First-principles data

Q: What does r²SCAN give for cubic calcium titanate (110) (space group No. 221)?
A: The ionisation energy is 6.55 eV.